First-principles data

| Compound | Symmetry | Functional | Result |
|---|---|---|---|
| YCo2Al5 | Immm | DFT-r2SCAN | principal component of the electric field gradient at the yttrium site 9.43 ×10²¹ V/m²; η of the EFG at Y 0.08; principal component of the electric field gradient at the cobalt site 1.15 ×10²¹ V/m²; η of the EFG at Co 0.21; absolute value of the nuclear quadrupole coupling constant of cobalt 11.7 MHz; highest nuclear quadrupole resonance frequency of cobalt 2.49 MHz |
| ordered Hf₀.₅Zr₀.₅Al | P4/mmm, No. 123 | DFT-r2SCAN | principal component of the electric field gradient at the hafnium site 9.66 ×10²¹ V/m²; η of the EFG at Hf 0.00; absolute value of the nuclear quadrupole coupling constant of hafnium 787 MHz; highest nuclear quadrupole resonance frequency of hafnium 169 MHz; principal component of the electric field gradient at the zirconium site 3.47 ×10²¹ V/m²; η of the EFG at Zr 0.00 |